compound; symmetry; case; functional; r2SCAN molecular adsorption energy of H2 [eV]
Y2(SeO4)3; Pbcn; (100) surface; r2SCAN; -0.18
Y2Ir3Ge5 (010) surface; Ibam; -; r2SCAN; -0.25
chalcopyrite MgSiAs2 (102) surface; I-42d; -; r2SCAN; -0.11
AlB2-type ScB2 (10-11) surface; -; -; r2SCAN; -0.17
Cu5O2(PO4)2 (001) surface; P-1; -; r2SCAN; -0.12
Co4ZnGa11; P2/m; (111) surface; r2SCAN; -0.88
Tc3Ni7 (11-2) surface; C2/m; -; r2SCAN; -0.66
Sc3SbTe2 (100) surface; Immm; -; r2SCAN; -0.23